Simulation summary

Compound; Space group; System; Theory; Remark; Result
AlGa₂P₃(112̄0) surface; No. 156; 5.8 Å thick layer; HSE06@PBE; -; calculated minimum vertical band gap 1.405 eV
ordered GaSe₀.₇₅S₀.₂₅; No. 8; two-dimensional structure, N = 2 layers; r2SCAN+D3(BJ); -; directional harmonic mean hole mass ⟨1/m_h*⟩⁻¹ 3.302 m_e
Mn₂CsP₂(101) surface; No. 139; 7.3 Å thick layer; DFT-LDA; doubtful: it includes the strain energy of another functional's geometry; E_surf 1.21 J/m²
rock-salt zirconium mononitride(001) surface; No. 225; 4.6 Å thick layer; PW91; -; near-Fermi-level density of states (DOS, window half-width ≈ 0.2 eV) 0.479 states/eV per atom